Simulation summary

We ran r2SCAN+rVV10 on monoclinic KAuI$_{3}$ [P2$_{1}$/c] and found that its energy separation between the two highest valence bands is 0.00 eV.
When Ag2CO3 [C2/c] is calculated with r2SCAN+rVV10, the energy separation between the two highest valence bands is 0.84 eV.
When rhombohedral K$_{2}$PbCr$_{2}$O$_{8}$ [R-3m] is calculated with DFT (r2SCAN), the energy separation between the two highest valence bands is 0.22 eV.
When NaTbSnCl6 [P-31c] is calculated with r2SCAN+rVV10, the energy separation between the two highest valence bands is 0.52 eV.
We ran r2SCAN+rVV10 on rhombohedral TlInAl$_{2}$Cl$_{8}$ [R-3] and found that its energy separation between the two highest valence bands is 0.92 eV.
When monoclinic Cu$_{2}$CdSiTe$_{2}$S$_{2}$ [C2] is calculated with DFT (r2SCAN), the energy separation between the two highest valence bands is 0.06 eV.
When monoclinic NdMoBO$_{6}$ [P2$_{1}$/c] is calculated with DFT (r2SCAN), the energy separation between the two highest valence bands is 0.00 eV.
We ran r2SCAN+rVV10 on CsKSnI4 [I4mm] and found that its energy separation between the two highest valence bands is 1.53 eV.
We ran r2SCAN+rVV10 on triclinic C$_{19}$H$_{15}$N$_{3}$ [P-1] and found that its energy separation between the two highest valence bands is 0.09 eV.
When cubic Sr$_{2}$FeH$_{6}$ [Fm-3m] is calculated with DFT (r2SCAN), the energy separation between the two highest valence bands is 0.00 eV.
We ran DFT (r2SCAN) on BaZn2Ti2O7 [Imm2] and found that its energy separation between the two highest valence bands is 0.50 eV.
When cubic magnesium silicofluoride (MgSiF$_{6}$) [Fm-3m] is calculated with DFT (r2SCAN), the energy separation between the two highest valence bands is 0.00 eV.
We ran r2SCAN+rVV10 on C8H9NO6 [Pc] and found that its energy separation between the two highest valence bands is 0.00 eV.
When K2TlAsF6 [P1] is calculated with DFT (r2SCAN), the energy separation between the two highest valence bands is 1.06 eV.
We ran r2SCAN+rVV10 on monoclinic Li$_{3}$TeI [P2$_{1}$/m] and found that its energy separation between the two highest valence bands is 0.00 eV.
When monoclinic Y(CN$_{2}$)F [P2$_{1}$/m] is calculated with DFT (r2SCAN), the energy separation between the two highest valence bands is 0.04 eV.